[PBEsol on r2SCAN geometries] rhenium (P63/mmc), vacancy-mediated migration of Cr, substituting for Re, as a complex with a vacant Re site: magnetic moment of Cr at the transition state = 0 μB
[PBEsol ΔSCF on r2SCAN+rVV10 geometries] bare Co(0001) slab, surface Co atom (bonded to H and 9 Co; level with the adsorbate-free surface's top heavy atom; one of 4 alike) beside reacted H2Se (split into Se (on Co) and 2 × H (on Co)), surface concentration Γ = 1.19 nm⁻² (remark: its lab check passed, but had no case like this; its calibration, in a metal, may not carry over; other products may be lower; about the mean of a spin-split line): Co 2p3/2 core-level binding energy (CLBE, Fermi-level reference, aligned to one measured peak) = 778.20 eV
[PW6B95-D3(BJ)//ωB97X-D3(BJ)] the gas-phase oxygen transfer RuH2(PF3)3 + N2O → RuH2(O)(PF3)3 + N2 (remark: the same calculation in ωB97M-V missed its lab check on activation energies; a far lower saddle may exist): enthalpy of the activated complex at 298 K relative to the separated-reactant asymptote (triplet route, elementary step 2 of 2) = 147.4 kJ mol⁻¹
[r2SCAN+rVV10] amorphous-phase GeS2, reaction Ge-S + NH3 → Ge-NH2 + H-S of one molecule with one Ge-S bond, one site picked for a low TS, d(Ge–S) = 2.15 Å, CN(attacked Ge) = 3 S, CN(leaving S) = 2 Ge, θ(Ge–S–Ge) = 105°, pre-reactive complex (remark: a learned potential made the glass): net Bader charge of the germanium atom under attack = 1.54 e, QTAIM charge of the leaving S atom = -0.70 e, partial charge (Bader) on the molecule's N = -1.30 e, net atomic charge of the transferred H from Bader analysis = 0.47 e
[RPBE on rescaled r2SCAN geometries] excess oxygen atom in a-Ni60Nb40, in one cell, at the highest saddle of the easiest endless path, with nearby atoms Ni 1.96, Nb 2.00, Nb 2.06, Ni 2.10, Nb 2.43 Å away, without zero-point energy (remark: not checked against measurements; an unconverged hop may be higher; for H in metallic glasses such barriers are mostly above the measured ones; a learned potential made the glass): overall activation barrier per atom for permeation from triplet O2 in the gas phase = -1.27 eV, diffusion barrier = 1.43 eV
[LAK on r2SCAN geometries] amorphous gallium zinc oxide with an atomic Ga:Zn ratio of 5:1, Ga atom (bonded to 4 O; 3.34 Å from the defect) at an O vacancy holding two H (charge 0; as two H on metals; the missing O was bonded to 2 Ga and 1 Zn; nearest metals Ga at 1.7 Å, Ga at 1.9 Å, Zn at 2.0 Å, Ga at 3.0 Å and Ga at 3.2 Å) (remark: such values missed their lab check; a learned potential made the glass): gallium-71 quadrupolar coupling C_Q = 22.9 MHz
[r2SCAN+rVV10//rev-vdW-DF2] c-C(CH2CH3)(SiH2)CHCHCHCH on CoSi2(110) with mixed Co/Si termination (remark: the same calculation in rev-vdW-DF2 missed its lab check): formation energy w.r.t. CH4(g) + SiH4(g) + H2(g) = 5.95 eV
[r2SCAN on HSE06 geometries] A-lanthanum oxide, substitutional Y impurity at the La site next to a substitutional Y impurity at the La site, charge +1, spin 1/2, about Cs symmetry, nucleus: La with 7 O at 2.37 to 2.71 Å, 4.34 Å from the atom with the most spin: Voronoi atomic spin population ρ = 0.002 electrons
[rev-vdW-DF2//r2SCAN+rVV10] amorphous HfOF2 model, reaction HfI3* + F* + SiI4(g) → HfI4* + SiFI3(g) at a top Hf atom (originally bonded to 6 F), 1.39 nm^2 surface supercell (remark: not checked against measurements; a state may be metastable; one site of one small amorphous model): ligand uptake energy (negative = exothermic) = 0.37 eV
[rev-vdW-DF2] dissociation of adsorbed CHCHCCHCHCHCCH into adsorbed CHCHCCHCHCHCC and H on Rh(100): d_TS(C-H), breaking bond = 1.58 Å, TS imaginary mode frequency with a frozen slab (absolute value) = 797 cm-1, net Bader charge on the adsorbate in the activated complex = -0.85 e, zero-point energy correction to the forward activation energy = -0.13 eV
[RPBE ΔSCF on r2SCAN+rVV10 geometries] bare Ir(111), C atom (bonded to H and 2 C, and to Ir of the surface; C-C 1.44 to 1.48 Å, C-surface Ir 2.23 Å) of intact adsorbed RuCp2, coverage 0.98 per nm² (remark: not checked against measurements; partly dissociated, with a bond stretched by over 18%; at best metastable, as a reacted form is lower): E_B(C 1s) + Φ(adsorbate-free surface) − E_B(C 1s, C bonded to H, 2 C and Ru in RuCp2 gas) = -0.45 eV
[HISS] Ga replacing Si near the interface of Si3N4 on the polar GaN surfaces, 2.8 Å into the amorphous Si3N4 from interface 2, the N face, (000-1), of GaN against Si3N4, at a site bonded to 4 N, Fermi level at the VBM of GaN, against α-Ga and Si (remark: one site in one model; a hybrid's energy for a metal is a doubtful reference; not checked against measurements): defect formation energy in charge state 0 = 3.45 eV, defect formation energy in charge state -1 = 4.60 eV
[DD-PBE0] Cl_O in amorphous In-Zn oxide (In:Zn = 1:1), O site, defect-free cell: d(O–Zn) = 1.96, 2.22 Å, d(O–In) = 2.09, 2.14 Å (remark: a learned potential made the glass; not checked against measurements; one site in one model): Fermi level, counted upwards from the conduction band minimum, at which the ion takes two electrons and parts into a neutral O vacancy and a distant ion (charge +1) = 0.44 eV
[GGA-PBEsol] β-Si3N4(0001) surface terminated with 6.0 NH2 and 6.0 NH per nm², band of the Si-N stretch of NH2 bonded to Si (3 modes per cell) at the reacting site before the step N-H* + Hf(OMe)4 → N-Hf(OMe)3* + MeOH, supercell cross-section 1.5 nm²: mean internuclear distance r of the bonds taking part in the stretch = 1.732 Å
[r²SCAN] amorphous 10:1:1 indium-gallium-zinc oxide, O atom (bonded to 3 In and 1 Zn; 3.05 Å from the defect) at an O vacancy (charge +2; the missing O was bonded to 2 In and 1 Ga; nearest metals Ga at 2.1 Å, In at 2.4 Å, In at 2.4 Å, Zn at 2.9 Å and In at 3.5 Å) (remark: such values missed their lab check; a learned potential made the glass): oxygen-17 quadrupolar coupling C_Q = 4.06 MHz, η_Q = 0.16
[HSE06-D3(BJ)//r2SCAN+rVV10] hydroxylated wurtzite ZnO(10-10), with 3.0 terminal OH, 3.0 bridging OH and 3.0 H2O per nm², reaction O-H* + MoO2Cl2 → O-MoO2Cl* + HCl (first ligand exchange), 1.34 nm² cell: computed pre-reaction bandgap of the thin slab with surface states included = 3.11 eV, vacuum-referenced highest occupied level of the unreacted slab = -6.80 eV, lowest unoccupied orbital energy of the unreacted slab on the vacuum scale = -3.69 eV
[r2SCAN with half a core hole] a-InGaZnO4 (low density, 5.53 g/cc), O atom (neighbours Ga at 1.87 Å (which has 4 O), In at 2.02 Å (5 O), In at 2.14 Å (5 O)), defect-free cell from quench 5, reconstructed into a lower-energy geometry, 1 eV spectral smearing, energy scale anchored to the experimental peak of ZnO (remark: not checked against measurements; a learned potential made the glass): oxygen K-edge photoabsorption cross section at peak 1 of 4 = 0.86 Mb, σ_peak (O K-edge, 2nd of 4 peaks) = 0.88 Mb, peak absorption cross section σ_peak at the oxygen K edge (3rd peak out of 4) = 0.99 Mb, O K-edge XAS peak cross-section (peak 4 of 4) = 0.46 Mb
[r²SCAN] amorphous indium zinc oxide with an atomic In:Zn ratio of 1:5, Zn atom (bonded to 4 O; 3.68 Å from the defect) at interstitial H (charge -1; as H on metal; nearest metals Zn at 1.6 Å, Zn at 1.8 Å, Zn at 2.2 Å, Zn at 3.3 Å and Zn at 3.3 Å) (remark: such values missed their lab check; a learned potential made the glass; usually not the lowest form at this charge; includes a lasting rearrangement of the glass): electric quadrupole interaction constant C_Q(⁶⁷Zn) = 24.3 MHz, η_Q = 0.31
[PBE0-D3(BJ)//ωB97X-D3(BJ)] gas-phase dissociative ionization e⁻ + LaH(iPr)2 → LaH(iPr) + iPr⁺ + 2 e⁻ (remark: not checked against measurements): E_th (thermochemical, 0 K) = 9.78 eV
[r2SCAN on HSE06 geometries] diamond-cubic Ge (Fd-3m), Ag on Ge's site, at the measured lattice, charge -2, spin 1/2, about Cs symmetry, nucleus: Ge with 3 Ge at 2.41 to 2.45 Å and 1 Ag at 2.43 Å, 3.95 Å from the atom with the most spin, mean of 2 alike (remark: probably depends on the cell's size; sensitive to the k-mesh; the isotropic part lacks core polarization): isotropic ⁷³Ge hyperfine constant = -19.9 MHz, ⁷³Ge dipolar hyperfine constant T (A∥ = a_iso + 2T) = -2.61 MHz
[PBEsol ΔSCF on r2SCAN+rVV10 geometries] bare Ta(110) slab, Cl atom (in ClSi; bonded to Si) of reacted SiCl4 (split into ClSi (on Ta) and 3 × Cl (on Ta)), surface concentration Γ = 0.81 nm⁻² (remark: its lab check passed, but had no case like this; other products may be lower): Cl 2p3/2 core-level binding energy (CLBE, Fermi-level reference, aligned to one measured peak) = 198.91 eV
[r²SCAN] tantalum hemicarbide (P-3m1), vacancy-mediated migration of Os, Ta-substitutional, in a pair with V_Ta, rich limits at Δμ_i = 0 or zero vacancy formation energy, whichever is reached first, without other compounds (remark: this method missed its lab check; diffusion in real samples may be far faster): Ta-rich activation energy for diffusion via equilibrium vacancies = 8.40 eV, C-rich activation energy for diffusion via equilibrium vacancies = 7.30 eV
[r²SCAN] amorphous gallium zinc oxide with an atomic Ga:Zn ratio of 1:5, Zn atom (bonded to 4 O; 1.80 Å from the defect) at an O vacancy (charge +2; the missing O was bonded to 1 Ga and 3 Zn; nearest metals Zn at 1.8 Å, Zn at 2.1 Å, Zn at 2.3 Å, Ga at 2.5 Å and Zn at 3.2 Å) (remark: such values missed their lab check; a learned potential made the glass): electric quadrupole interaction constant C_Q(⁶⁷Zn) = 18.9 MHz, η_Q = 0.33
[harmonic transition-state theory on optB88-vdW//rev-vdW-DF2] *CH3OH → *CH2OH + *H on CH2CHCHCH2*-precovered Mo(110), 1.8 CH2CHCHCH2* nm⁻², cell cross-section 1.12 nm^2 (remark: the same calculation in rev-vdW-DF2 missed its lab check on clean surfaces' barriers; the layer has a lower arrangement that the search missed; any barrier to entering the layer is left out): log10 of the probability of reaction per impinging gas molecule at 300 °C, provided the layer does not block it = -4.0